Calculated properties

formula  space group  theory  result
ScNiSn  P6̄2m  r2SCAN meta-GGA  surface energy of the most stable facet and termination 1.03 J m⁻²
YZrSn  P4/nmm  r2SCAN meta-GGA  surface energy of the most stable facet and termination 0.74 J m⁻²; work function ϕ of the energetically favoured termination of the easiest-to-form crystal face 2.98 eV
Y2InSn3  Amm2  r2SCAN+rVV10  surface energy of the most stable facet and termination 0.98 J m⁻²; work function ϕ of the energetically favoured termination of the easiest-to-form crystal face 4.13 eV
Sc₂AsSe  I4₁/amd  r2SCAN meta-GGA  surface energy of the most stable facet and termination 0.62 J m⁻²; work function ϕ of the energetically favoured termination of the easiest-to-form crystal face 3.25 eV